Calculated properties

Cd₂PtO₄ (space group Pbam) was studied in r2SCAN+rVV10, where its hole effective mass mh* harmonically averaged over directions equals 1.222 mₑ.
CaH₄O₂Br₂ (space group C2/m) was studied in r2SCAN (remark: doubtful), where its hole effective mass mh* harmonically averaged over directions equals 1.623 mₑ.
ordered Sn₀.₁Si₀.₉ (space group Imm2) was studied in HSE06, where its hole effective mass mh* harmonically averaged over directions equals 0.269 mₑ.
ordered AlP₀.₄As₀.₆ (space group I-4m2) was studied in r2SCAN-L, where its hole effective mass mh* harmonically averaged over directions equals 0.344 mₑ.
Within r2SCAN, ordered Mg₀.₂Cd₀.₈Te₀.₂S₀.₈ (space group Imm2) is found to have a hole effective mass mh* harmonically averaged over directions of 0.468 mₑ, a maximum zone-centre vibrational frequency of the computational cell of 352.5 cm-1 and a MgCd₄Te₅–MgCd₄S₅ mixing energy (Imm2 endmembers as reference) of 37.18 meV atom⁻¹.
CaZrP₂O₈ (space group P-3m1) was studied in PBEsol (remark: doubtful), where its hole effective mass mh* harmonically averaged over directions equals 2.684 mₑ.
Sr₃AsIBr₂ (space group P4/mmm) was studied in LDA, where its hole effective mass mh* harmonically averaged over directions equals 0.315 mₑ, its Voigt–Reuss–Hill shear modulus equals 20.79 GPa, its Hill-averaged Young's modulus equals 52.19 GPa, its c11 equals 87.20 GPa and its c12 equals 7.13 GPa.
AuAgBr6 (space group R-3) was studied in r2SCAN (remark: doubtful: the gap is so narrow that the bands may be inverted), where its hole effective mass mh* harmonically averaged over directions equals 1.119 mₑ.
Within PBEsol, LuScS₂O₆ClF (space group Pm) is found to have a hole effective mass mh* harmonically averaged over directions of 3.139 mₑ, a Voigt–Reuss–Hill shear modulus of 23.45 GPa, a Hill-averaged Young's modulus of 61.07 GPa, a maximum zone-centre vibrational frequency of the computational cell of 1030 cm-1, a Poisson's ratio (Voigt–Reuss–Hill average) of 0.302 and a longitudinal wave velocity of the polycrystalline aggregate of 4.721 km/s.
Within HISS, Rb₂NbSeI₂Br₃ (space group Fmm2) (remark: doubtful) is found to have a hole effective mass mh* harmonically averaged over directions of 1.096 mₑ.
Within AK13, HfGe3Si2N8 (space group R3m) is found to have a hole effective mass mh* harmonically averaged over directions of 0.825 mₑ.
Within HSE06, NaGaSe₂O₈ (space group C2/m) (remark: doubtful) is found to have a hole effective mass mh* harmonically averaged over directions of 1.947 mₑ.
Within WC, CsNa₂BN₂ (space group I4/mmm) (remark: doubtful) is found to have a hole effective mass mh* harmonically averaged over directions of 2.906 mₑ.
Within r2SCAN+D4, As2OS2 (space group P1) is found to have a hole effective mass mh* harmonically averaged over directions of 0.515 mₑ.
KNaSrSn (space group F-43m) was studied in PBEsol, where its hole effective mass mh* harmonically averaged over directions equals 0.281 mₑ, its Voigt–Reuss–Hill shear modulus equals 13.09 GPa, its Hill-averaged Young's modulus equals 32.23 GPa, its c11 equals 33.70 GPa and its c12 equals 13.14 GPa.
Within PBEsol, Rb₂MgI₄ (space group I4/mmm) (remark: doubtful: two programs disagree under PBEsol) is found to have a hole effective mass mh* harmonically averaged over directions of 1.338 mₑ.
Within PBEsol, Al₃As₂N (space group Cmc2₁) is found to have a hole effective mass mh* harmonically averaged over directions of 0.493 mₑ, a Voigt–Reuss–Hill shear modulus of 50.45 GPa, a Hill-averaged Young's modulus of 129.9 GPa, a maximum zone-centre vibrational frequency of the computational cell of 619.1 cm-1, an AlN–AlAs mixing energy (P63mc endmembers as reference) of 120.5 meV atom⁻¹ and a Poisson's ratio (Voigt–Reuss–Hill average) of 0.287.
Within PBEsol, Ra₃SrS₄ (space group Cmmm) is found to have a hole effective mass mh* harmonically averaged over directions of 0.635 mₑ, a Voigt–Reuss–Hill shear modulus of 24.75 GPa, a Hill-averaged Young's modulus of 62.68 GPa, a Poisson's ratio (Voigt–Reuss–Hill average) of 0.266 and a longitudinal wave velocity of the polycrystalline aggregate of 3.702 km/s.
Within r2SCAN, Na₂LaBiS₄ (space group P2/m) is found to have a hole effective mass mh* harmonically averaged over directions of 0.585 mₑ.
Within r2SCAN, KMg₄P₃ (space group R-3m) is found to have a hole effective mass mh* harmonically averaged over directions of 0.475 mₑ.
Within PBEsol, ordered In₀.₂₅Al₀.₇₅As (space group Pm) (lattice fixed to that of InAl₃P₄) is found to have a hole effective mass mh* harmonically averaged over directions of 0.279 mₑ.
Within r2SCAN+D3(BJ)-ATM, SrSbO₂Cl (space group Cmcm) is found to have a hole effective mass mh* harmonically averaged over directions of 2.521 mₑ.
Sn2Ge2Te5Se3 (space group P1) was studied in HISS (remark: doubtful: it relaxed to a cell whose proportions differ from the given one's by over 8%), where its hole effective mass mh* harmonically averaged over directions equals 0.372 mₑ and its SnGeSe₄–SnGeTe₄ mixing energy (P-42c endmembers as reference) equals 6.493 meV atom⁻¹.
Within PBEsol, Ag₂TiCl₆ (space group R-3) (remark: doubtful) is found to have a hole effective mass mh* harmonically averaged over directions of 1.766 mₑ.
Within LMBJ, Ca₃BAsO₃ (space group P6₃/mmc) (remark: doubtful) is found to have a hole effective mass mh* harmonically averaged over directions of 1.570 mₑ.
Within LDA, Sr2BaPbS4 (space group P2/m) is found to have a hole effective mass mh* harmonically averaged over directions of 0.655 mₑ.
Within r2SCAN, Li2YAlSe2S2 (space group C2) is found to have a hole effective mass mh* harmonically averaged over directions of 1.383 mₑ.
Ba4SeS2Te (space group Pmmm) was studied in PBEsol, where its hole effective mass mh* harmonically averaged over directions equals 0.435 mₑ, its Voigt–Reuss–Hill shear modulus equals 22.59 GPa, its Hill-averaged Young's modulus equals 57.04 GPa, its maximum zone-centre vibrational frequency of the computational cell equals 192.0 cm-1, its Ba₄Se₃Te–Ba₄S₃Te mixing energy (Pmmm endmembers as reference) equals 15.83 meV atom⁻¹ and its Poisson's ratio (Voigt–Reuss–Hill average) equals 0.262.
CdSn₄S₂Se₃ (space group R3m) was studied in r2SCAN, where its hole effective mass mh* harmonically averaged over directions equals 0.494 mₑ.
Within LDA, distrontium germanide (Sr₂Ge) (space group Fm-3m) (remark: doubtful: the gap is so narrow that the bands may be inverted) is found to have a hole effective mass mh* harmonically averaged over directions of 0.465 mₑ.
KCuC₂ (space group P4/mmm) was studied in PBEsol, where its hole effective mass mh* harmonically averaged over directions equals 1.017 mₑ, its Voigt–Reuss–Hill shear modulus equals 17.73 GPa, its Hill-averaged Young's modulus equals 45.54 GPa, its c11 equals 29.47 GPa and its c12 equals 14.22 GPa.
RbBaSrO6Cl (space group R3m) was studied in r2SCAN (remark: doubtful), where its hole effective mass mh* harmonically averaged over directions equals 2.803 mₑ.